At the r2SCAN+rVV10//rev-vdW-DF2 level, Al(CH3)2Br adsorbate on Al-terminated γ-TiAl (110) (remark: the same calculation in rev-vdW-DF2 missed its lab check; the slab's lower magnetic state isn't used) shows an adsorption energy E_ads (negative = bound) of -1.51 eV and a formation energy (reference phases: Al(s), HBr(g), CH4(g), H2(g)) of -1.29 eV. According to ωB97M-V//PBE0-D3(BJ), the gas-phase reaction MgCp2(NHMe2) → MgCp2 + HNMe2 (remark: not checked against measurements) has a bond strength as the dissociation enthalpy at T = 298 K of 51.0 kJ/mol, a reaction Gibbs free energy at 298 K and 1 bar of 6 kJ/mol, a reaction Gibbs free energy at 500 K and 1 bar of -27 kJ/mol and a reaction Gibbs free energy at 700 K and 1 bar of -59 kJ/mol. At the rev-vdW-DF2 level, an ordered monolayer of the carboxylic acid C19H38O2 (R-COOH → RCOO* + H*, R = octadecyl, H* on a surface anion) on HfO2(-111) (monoclinic, clean surface) (surface density 4.58 molecules per nm², 2 in each cell) (remark: this kind of calculation missed its lab check; such changes were mostly too negative) shows a ΔΦ (vacuum level shift, no band bending) of -1.52 eV. At the LAK level, Ni3S2 (R32) (r2SCAN structure) shows a Sharvin conductance per unit area through the (0001) plane of 0.401 ×10¹⁵ S/m², a Sharvin conductance per unit area through the (10-10) plane of 0.424 ×10¹⁵ S/m², a Sharvin conductance per unit area through the (11-20) plane of 0.424 ×10¹⁵ S/m² and a Sharvin conductance per unit area through the (10-11) plane of 0.435 ×10¹⁵ S/m². At the PBE0-D3(BJ) level, gaseous Sn(NEt2)2 shows a Sn-L bond length (L bound through N) of 2.047 Å, an intrinsic atomic orbital (IAO) charge of the central Sn atom of 0.65 e and a Q_Bader of the central Sn of 1.08 e. At the a collision-limit estimate on r2SCAN-D4//PBE0-D3(BJ) level, the gas-phase reaction SiCl2(NH2)2 → SiCl(NH2)2 + Cl (remark: not checked against measurements) shows a log10 of the upper limit to the high-pressure-limit rate constant (s⁻¹) at 200 °C of -34.2, a log10 of the upper limit to the high-pressure-limit rate constant (s⁻¹) at 300 °C of -25.2 and a log10 of the upper limit to the high-pressure-limit rate constant (s⁻¹) at 400 °C of -18.9. At the HSE06 on r2SCAN geometries level, an O atom (bonded to 1 In, 1 Ga and 2 Zn; 2.87 Å from the defect) at an O vacancy (charge 0; the missing O was bonded to 1 Ga and 3 Zn; nearest metals Zn at 1.7 Å, Ga at 1.8 Å, Zn at 2.2 Å, Zn at 3.3 Å and Zn at 3.5 Å) in amorphous InGaZnO4 of low density (5.53 g/cm³) (remark: such values missed their lab check; a learned potential made the glass) shows a ¹⁷O C_Q of 2.23 MHz. According to r2SCAN+rVV10, Ca2TiO4 (Ruddlesden-Popper) (stress-free, space group Pbca, the ideal Ruddlesden-Popper cell's axes a ≤ b) (remark: not checked against measurements) has an average M–X–M angle between connected octahedra of 157.8 degrees and a max. cell-angle deviation from 90° of 0.3 degrees. At the r2SCAN-D4//PBE0-D3(BJ) level, the gas-phase reaction SeMe(SMe) → SeMe + SMe (remark: not checked against measurements) shows a bond strength as the dissociation enthalpy at T = 298 K of 228.7 kJ/mol. According to ωB97M-V/SMD//B3LYP-D4, the third transition state in the aqueous cleavage of the Si-O bond of SiF3-OSiH3 (a cluster model of SiO2) by HF with HCl (3 further explicit waters, etchant at 1 mol/L, its parts already together, associative path; at this point: Si-O forms) has a Wiberg index of the scissile Si–O bond to the leaving group of 0.43, an IAO atomic charge at the Si centre of 2.08 e and a q_IAO(leaving O) of -0.83 e. At the DFT (PBEsol) level, an individual Ru adatom on W(110) at +3% (tensile) in-plane biaxial strain (remark: not checked against measurements) shows a minimum activation energy for surface diffusion by hopping of 0.862 eV. At the r2SCAN+rVV10 level, a theta-Al2O3 (001) slab model (space group C2/m, 7 cation layers, no substrate) (indexed with a = 11.8 Å, b = 2.9 Å, c = 5.6 Å, no adsorbates) (remark: not checked against measurements) shows an effective coordination number (ECN) in cation layer 1, counting from the face with higher E_vac of 4.0, an effective coordination number (ECN) in cation layer 2, counting from the face with higher E_vac of 4.9, an effective coordination number (ECN) in cation layer 3, counting from the face with higher E_vac of 4.9, an effective coordination number (ECN) in cation layer 4, counting from the face with higher E_vac of 4.9, an effective coordination number (ECN) in cation layer 5, counting from the face with higher E_vac of 4.9 and an effective coordination number (ECN) in cation layer 6, counting from the face with higher E_vac of 4.8.